With SevenNet-l3i5 (machine-learned potential), we obtain for orthorhombic platinum silicide (010) (Pnma) (5.5 Å film) a surface formation energy of 1.35 J/m². With PBEsol, we obtain for FeCoB (110) (Fmmm) (3.5 Å film) a surface formation energy of 2.98 J/m². With LDA, we obtain for the (110) surface of NaIn (Pm-3m) (16.1 Å film) (remark: doubtful: it includes the strain energy of another functional's geometry) a surface formation energy of 0.39 J/m². Calculations on titanium monoselenide (101̄0) (P6₃/mmc) (11.6 Å film) with SevenNet-0 (machine-learned potential) yield a surface formation energy of 0.51 J/m². Calculations on rutile germania (110) (12.7 Å film) with rigid-ion Morse (force field) yield a surface formation energy of 1.90 J/m². Calculations on wurtzite magnesia (101̄0) (P6₃mc) (11.4 Å film) with MACE-MPA-0 (machine-learned potential) yield a surface formation energy of 1.29 J/m². Experimentally, MgO (Fm-3m) has a mean surface energy of 1 J/m² (298 K, in vacuum or inert gas). Calculations on corundum-type gallium(III) oxide (0001) (6.7 Å film) with SCAN (remark: doubtful: it includes the strain energy of another functional's geometry) yield a surface formation energy of 1.21 J/m². Calculations on the (0001) surface of NbC (P63/mmc) (6.7 Å film) with PBE yield a surface formation energy of 1.65 J/m². Experiment gives NbC (Fm-3m) a mean surface energy of 2.35 J/m². With MACE-MPA-0 (machine-learned potential), we obtain for the (100) surface of WGeSi (Ibam) (8.0 Å film) a surface formation energy of 1.78 J/m². Calculations on the (010) surface of MgLa2TiO6 (P21/c) (5.6 Å film) with PBEsol yield a surface formation energy of 1.13 J/m². With PBEsol, we obtain for CoCuAl (110) (I4mm) (6.0 Å film) a surface formation energy of 2.03 J/m². With PET-OMat-S (machine-learned potential), we obtain for Na₆SiTe (112̄0) (P6̄m2) (8.0 Å film) a surface formation energy of 0.26 J/m².